* Hf2GeN4 (space group I-42d), -1.2% strain applied along the [001] axis: DFT (r2SCAN) calculated smallest direct gap 2.069 eV